Simulation summary

- (-111) surface of monoclinic HfO2, bare at first, after ligand exchange of 0.8 O per nm² at a ratio of 2 Br per O, reaction O(surface) + 2 HBr(g) → 2 Br(surface) + H2O(g), cell area 1.31 nm²: HSE06//r2SCAN+rVV10 (remark: not checked against measurements) mean reaction energy (from zero up to this coverage) -2.06 eV
- clean (101) surface of anatase TiO2 with 7.8 O nm⁻² exchanged for Cl at a ratio of 2 Cl per O, reaction O(surface) + 2 HCl(g) → 2 Cl(surface) + H2O(g), cell area 1.16 nm²: rev-vdW-DF2//r2SCAN+rVV10 (remark: not checked against measurements; a rebuilt layer, which a real surface needn't reach) mean reaction energy (from zero up to this coverage) -0.47 eV, mean reaction energy (from 5.2 per nm² up to this coverage) -0.22 eV
- Cl/Ru(0001) with 4.0 Cl atoms nm⁻² adsorbed on the originally clean surface, reaction 1/2 Cl2(g) → Cl(surface), cell area 0.76 nm²: rev-vdW-DF2//r2SCAN+rVV10 (remark: r2SCAN+rVV10 missed its lab check) mean reaction energy (from zero up to this coverage) -2.55 eV, mean reaction energy (from 1.3 per nm² up to this coverage) -2.56 eV
- restructured amorphous InGaZnO4 surface bearing OH groups following uptake of 3.4 HF per nm², reaction HF(g) → HF(surface, split or whole), cell area 1.16 nm²: rev-vdW-DF2//r2SCAN+rVV10 (remark: not checked against measurements; a rebuilt layer, which a real surface needn't reach; one patch of a glass that a learned potential made) mean reaction energy (from zero up to this coverage) -1.25 eV, mean reaction energy (from 1.7 per nm² up to this coverage) -1.12 eV
- 4H-SiC(0001), with one H on each top Si atom, after adsorbing 6.1 H per nm², reaction 1/2 H2(g) → H(surface), cell area 0.98 nm²: RPBE//r2SCAN+rVV10 (remark: r2SCAN+rVV10 missed its lab check on metals; a rebuilt layer, which a real surface needn't reach; on the hexagonally stacked one of this polytype's two terraces) mean reaction energy (from zero up to this coverage) 0.26 eV, mean reaction energy (from 4.1 per nm² up to this coverage) 0.00 eV
- (0001)-oriented α-quartz SiO2 taken from a bare surface of siloxane bridges to a loading of 4.9 adsorbed HF per nm², reaction HF(g) → HF(surface, split or whole), cell area 1.44 nm²: HSE06//r2SCAN+rVV10 (remark: not checked against measurements; a rebuilt layer, which a real surface needn't reach) mean reaction energy (from zero up to this coverage) -1.20 eV, mean reaction energy (from 3.5 per nm² up to this coverage) -1.43 eV
- OH-covered bixbyite-type In2O3(111) with 3.4 nm⁻² bridge-bonded OH, after one-for-one F-for-OH exchange of 3.4 OH nm⁻², reaction OH(surface) + HF(g) → F(surface) + H2O(g), cell area 1.78 nm²: HSE06//r2SCAN+rVV10 (remark: not checked against measurements) mean reaction energy (from zero up to this coverage) -0.33 eV, mean reaction energy (from 2.3 per nm² up to this coverage) -0.20 eV
- Si(100)-(2×1):Cl (one Cl on each dimer atom) with 0.8 Cl per nm² replaced by F, reaction Cl(surface) + HF(g) → F(surface) + HCl(g), cell area 1.18 nm²: rev-vdW-DF2//r2SCAN+rVV10 (remark: r2SCAN+rVV10 missed its lab check on metals) mean reaction energy (from zero up to this coverage) -0.13 eV